crystal & symmetry & system & method & result & expt. \\
\hline
beta-InSe & - & -3% biaxial strain parallel to (0001) & r2SCAN+D3(BJ)-ATM & m_h* (harmonic average over directions) 0.318 m0; energy relative to the unstrained structure 15.22 meV per atom; average in-plane stress (tensile positive) -2.852 GPa & unstrained InSe (γ, R3m): hole mass 0.17 m_e (along c, photoluminescence) \\
SnSi2Ge3 & Cc, no. 9 & +0.75% biaxial strain parallel to (001) & r2SCAN+rVV10 & m_h* (harmonic average over directions) 0.116 m0 & - \\